Simulation summary

Fe-Pd compound FePd7 (Fm-3m), neutral palladium-site vacancy (next to 12 Pd), 32-atom simulation cell, Fe-rich chemical potentials; N12 (remark: doubtful: it includes the strain energy of another functional's geometry); defect formation enthalpy ΔH_f: 1.67 eV
Sr2Mg5Si3 (strontium magnesium silicide) (P4mm), neutral hydrogen in an interstitial position, relative to the pure elements, supercell of 30 atoms; r2SCAN+D3(BJ)-ATM (remark: doubtful: it includes the strain energy of another functional's geometry); defect formation enthalpy ΔH_f: -0.35 eV
HfTi2VN4 (hafnium titanium vanadium nitride) (P4mm), neutral nitrogen-site vacancy (next to 4 Hf, 1 Ti and 1 V), relative to the pure elements, supercell of 32 atoms; hybrid DFT (HSE06) (remark: doubtful: it includes the strain energy of another functional's geometry); defect formation enthalpy ΔH_f: 3.20 eV
Au-Cu-Zn compound Au12Cu3Zn (P4/mmm), neutral copper antisite on the gold site (site 5 of 5), relative to the pure elements, supercell of 32 atoms; AM05 (remark: doubtful: it includes the strain energy of another functional's geometry); defect formation enthalpy ΔH_f: 0.19 eV
Sc5Te2 (scandium telluride) (Cmcm), neutral native tellurium interstitial, 28-atom simulation cell, Sc-rich chemical potentials; DFT-PBEsol; defect formation enthalpy ΔH_f: 5.33 eV
Fe-Pt-Ni compound Fe4Pt3Ni5 (P4/mmm), neutral platinum-site vacancy (next to 8 Fe and 4 Ni), relative to the pure elements, supercell of 48 atoms; DFT (r2SCAN); defect formation enthalpy ΔH_f: 2.99 eV
In4Ga3As4Sb3 (Cm), neutral As interstitial, 42-atom cell, from the pure elements; SG4 (remark: doubtful: it includes the strain energy of another functional's geometry); defect formation enthalpy ΔH_f: 1.51 eV
CaSc2SiN4 (Cmcm), neutral nitrogen-site vacancy (next to 4 Sc), relative to the pure elements, supercell of 48 atoms; optB86b-vdW (remark: doubtful: it includes the strain energy of another functional's geometry); defect formation enthalpy ΔH_f: 4.19 eV